DFT results

K2LaBrF4 (P4/mmm)
functional: DFT-PBEsol
formation energy from the elements: -3.23 eV/atom

BiThSe (P4/nmm)
functional: r2SCAN+rVV10
formation energy from the elements: -1.30 eV/atom

K3SrNiGe (P4/nmm)
functional: DFT-r2SCAN
formation energy from the elements: -0.22 eV/atom

NaAu5Cd4 (P4/mmm)
functional: r2SCAN+rVV10
formation energy from the elements: -0.20 eV/atom

YTeCl (P4/nmm)
functional: DFT-r2SCAN
formation energy from the elements: -2.04 eV/atom

Li7Zn5Ge3 (P-43m)
functional: DFT-PBEsol
formation energy from the elements: -0.30 eV/atom

CsSb(BO3)2 (R-3c)
functional: DFT-r2SCAN
formation energy from the elements: -2.20 eV/atom

ErGeNbO6 (P312)
functional: DFT-r2SCAN
formation energy from the elements: -2.84 eV/atom